DFT results

Formula	Space group	Case	Functional	Remark	Result	measured
dinickel phosphide	P31m, trigonal	neutral Ni vacancy (4-fold site), calculated in a cell of 27 atoms	DFT (r2SCAN)	-	D(E) averaged from about 0.4 eV below to about 0.4 eV above E_F 0.537 states/eV per atom	-
PtNiGeSi	Pmc21	(010) surface, 12.0 Å film	DFT-PBE	-	work function 4.66 eV	-
In2CO	R3m, rhombohedral	(11-20) face, d_slab = 7.4 Å	WC	-	electron affinity χ 4.65 eV	-
ordered Sn0.5Si0.25Ge0.25O2	Imm2, orthorhombic	-	TPSS	doubtful: it includes the strain energy of another functional's geometry	alloy formation enthalpy from the I41md parent compounds SnGeO4 and SnSiO4 2.717 meV/atom	-
La2NiPd3Zn3Ge3	P3m1, trigonal	-	DFT-PBE	doubtful: it includes the strain energy of another functional's geometry	alloy formation enthalpy from the P6/mmm parent compounds La2Pd4Zn3Ge3 and La2Ni4Zn3Ge3 9.009 meV/atom	-
ordered Sn0.5Si0.5C	P-4m2, tetragonal	-	DFT-PBEsol	-	mass density 5.504 g cm⁻³; average nearest-neighbor distance 1.982 Å; average distance between Si and its 4 nearest neighbours 1.928 Å; average distance between Sn and its 4 nearest neighbours 2.144 Å	-
cadmium iron oxide	I41/amd, tetragonal	substitutional Al on the Fe site, 1 out of 8	DFT-PBEsol	-	a 6.023 Å; c 8.841 Å; avg. dopant–NN distance (6 neighbors) 1.930 Å; change in average atomic volume -1.056 %	-
cubic manganese hexafluorozirconate	-	neutral H interstitial defect, calculated in a cell of 32 atoms	DFT (r2SCAN)	-	maximum atomic displacement in the host lattice 0.008 Å	-
1T-SnSSe	-	2D sheet, 1 ML	PBE+D3	doubtful	VBM depth below vacuum 6.28 eV	-
BiSbSeTe2	-	sheet	DFT-PBE	-	electron affinity χ 4.55 eV	-
niobium(IV) oxide	-	neutral O vacancy in a sheet, with +1% equibiaxial in-plane strain applied to a 36-atom cell	DFT-PBE	-	distance between the outermost atomic planes 2.796 Å; average outward displacement of the defect's nearest neighbors -0.134 Å; maximum atomic displacement in the host lattice 1.092 Å	-
carbon	Fd-3m, cubic	(111) face, 6.2 Å layer with hydrogen surface passivation	PW91	-	electron affinity χ 1.00 eV	-
CuPt-ordered In0.5Ga0.5Sb	-	substitutional Sn on the In site, 1 out of 7	DFT-PBE	doubtful	substitution energy 0.25 eV	-
V3B2	P4/mbm	-	DFT (LDA)	doubtful: it includes the strain energy of another functional's geometry	ΔH_f -0.76 eV per atom	formation enthalpy = -303.76 kJ/mol (298 K)
1T-tantalum disulphide	-	-	rVV10	-	calculated energy band gap 0.00 eV	-
ordered Na0.5Li0.5TaO3	R3, rhombohedral	-	MACE-MPA-0 (machine-learned potential)	-	shear modulus (VRH average) 70.67 GPa; VRH-averaged elastic modulus E 172.7 GPa; elastic constant C11 200.6 GPa; elastic constant C12 41.05 GPa; elastic constant C13 60.77 GPa; elastic constant C33 206.3 GPa	-
Zr3Si5C8	P-4, tetragonal	substitutional P on the Si site (site 4 of 4), 1 out of 10	DFT (LDA)	-	substitution energy 1.18 eV	-
ordered Hf0.5Zr0.5SiO4	I-4m2, tetragonal	-	DFT (r2SCAN)	-	cell volume per atom 10.9 Å3/atom	-
MgTe	F-43m	(110) surface, 11.5 Å film	DFT-PBE	-	VBM depth below vacuum 5.80 eV	-
TaVO5	P21/m, monoclinic	2D sheet, 2 layers thick	PBE+D3(BJ)	-	VBM depth below vacuum 8.56 eV	-
WMo3C4	Imm2	(100) surface, 5.8 Å film	DFT-PBEsol	-	D(E) averaged from about 0.2 eV below to about 0.2 eV above E_F 0.563 states/eV per atom	-
ordered LiTa0.75Nb0.25O3	R3, rhombohedral	-	MACE-MPA-0 (machine-learned potential)	-	transverse acoustic velocity v_T in polycrystalline form 3.420 km s⁻¹; elastic Debye temperature θ_D 508.1 K	-
BiSb3Se6	-	neutral Se vacancy (site 4 of 6) in a sheet, calculated in a cell of 20 atoms	DFT-PBEsol	-	distance between the outermost atomic planes 6.859 Å; average outward displacement of the defect's nearest neighbors -0.131 Å; maximum atomic displacement in the host lattice 0.259 Å	-
fluorite-type nickel disilicide	-	substitutional Zn on the Ni site, 25% Zn-doped	RPBE	-	D(E) averaged from about 0.4 eV below to about 0.4 eV above E_F 0.412 states/eV per atom	-